Simulation summary

NpHg3Se2Cl6 (C2/m) / r²SCAN+U / formation energy -1.2 eV per atom